Calculated properties

1. FeV5(PO4)6 (P1, No. 1): r²SCAN+U hole mass (at 12° from [01−1]) 13 m_e, hole mass (at 20° from [10−1]) 44 m_e
2. TiTaSi2Sb2 (P4mm): r²SCAN interband ε2 (3 eV) 24, interband ε2 (5 eV) 17
3. Sn6Br5Cl7 (Amm2, No. 38): r²SCAN+rVV10 calculated least direct gap 2.31 eV, calculated band gap with spin-orbit coupling 2.11 eV
4. Co7Ir3 (Amm2): r²SCAN bulk modulus 215 GPa
5. FeUCl6 (C2/m, No. 12): r²SCAN+U+rVV10 band centre from the valence band top (filled shells, Cl 3p) -3.16 eV
6. KTl2AuO2 (Pnnm, No. 58): r²SCAN+rVV10 electron effective mass 0.58 electron masses
7. GdPt2Si2 (P4/nmm, No. 129): r²SCAN sizes of spin moments (with spin-orbit coupling, Gd) 7.06 μB
8. MoPdAu (I4mm, No. 107): r²SCAN permittivity at 633 nm (ε1) -10, permittivity at 633 nm (ε2) 19
9. Rb2DyErSe4 (P2/m, No. 10): HSE (remark: 4f levels left out) calculated band gap 2.7 eV
10. IO3 (P-1): r²SCAN+rVV10 mean Bader charge (I) 3.16 e, mean Bader charge (O) -1.05 e
11. Ba4SrAl6 (P-6m2, No. 187): r²SCAN electrons per atom (filled shells, Ba 5p) 6.0, band centre from the Fermi level (filled shells, Ba 5p) -14.08 eV, electrons per atom (filled shells, Al 3p) 2.7, band centre from the Fermi level (filled shells, Al 3p) -1.80 eV
12. CsTl3Br8 (P-3m1, No. 164): r²SCAN+rVV10 mean Bader charge (Cs) 0.88 e, mean Bader charge (Tl) 0.98 e, mean Bader charge (Br) -0.48 e